Meep, on r²SCAN gives La2NiOs3 (R-3m) a 248 nm extinction ratio as a wire-grid polarizer of 29.6 dB and a TM transmittance of the wire-grid polarizer at 248 nm of 51 %.
DFT-r2SCAN gives TiNbO4(101) surface (I-4m2) a surface energy γ of 0.84 J m⁻².
DFT-r2SCAN predicts that FeCoNi2 (Cmcm) has a theoretical band gap E_g of 0.00 eV.
r²SCAN+rVV10 gives K2InGaSn4 (Cc) (temperature: 300) a largest principal value of the r2SCAN BTE lattice thermal conductivity tensor at 300 K of 1.43 W/(m·K), a direction-averaged phonon thermal conductivity of the isotopically pure crystal at 300 K from the Boltzmann transport equation with r2SCAN of 1.29 W/(m·K), a four-phonon (4ph) share of scattering among the phonons responsible for heat transport at 300 K from the Peierls–Boltzmann equation in r2SCAN of 8.6 %, a phonon MFP at 50% of cumulative κ_L at 300 K from the Boltzmann transport equation with r2SCAN of 66.8 nm, a phononic thermal conductivity κ_ph parallel to the crystallographic a axis at 300 K from the BTE at the r2SCAN level of 1.43 W/(m·K) and a b-axis lattice thermal conductivity at 300 K from the Boltzmann transport equation with r2SCAN of 1.26 W/(m·K).
DFT-PBEsol gives the (110) surface of Heusler Cu2HfAl (Fm-3m) a surface energy γ of 1.99 J m⁻².
DFT-r2SCAN gives Ti2Ni2Cd (P4/mbm) a volume per atom of 14.5 Å³/atom.
r²SCANh predicts that Cd2GaNbO6 (P21/c) (remark: without LO-TO splitting) has an ω_max(Γ) of 800 1/cm.
DFT-r2SCAN gives alpha-stannous selenide (Pnma) a shear elastic modulus of 16 GPa and a Young's modulus (Y) of 39 GPa. Measurements on it find a shear modulus of 16 GPa (α) and a Young's modulus of 26.4 GPa (ultrasonic pulse echo).